PBEsol+DMFT run on hexagonal Ni7Si (No. 187) finished: highest long-lived on-site d-electron moment in the paramagnetic (PM) phase = 0.284 μB, max. d-shell μ_inst = 1.033 μB, effective mass enhancement = 1.880
r²SCAN run on rhombohedral SrZrNi2Sb2 (No. 160) finished: ΔEf = -0.77 eV/atom
OFR2 run on tetragonal GeSi2C2Sn (No. 119) finished: DOS near EF (about ±0.2 eV) = 0.151 states/eV per atom
vdW-DF2 run on trigonal LiMnIrO6 (No. 149) (remark: doubtful) finished: net magnetic moment μ = 0.15 Bohr magnetons per atom
r²SCAN run on YCoZn4 (F-43m), at 10 GPa finished: hole eff. mass (directional harmonic avg.) = 0.224 mₑ
r²SCAN run on Sr5N2Se2 (C2/m) finished: mean atomic volume = 26.6 Å3/atom
SOGGA run on PtAu5 (P-62m), -3% uniaxial strain along [1-100] finished: computed E_gap = 0.00 eV
r²SCAN+rVV10 run on trigonal Hf2SnS3Se3 (No. 156) finished: mean atomic volume = 23.9 Å3/atom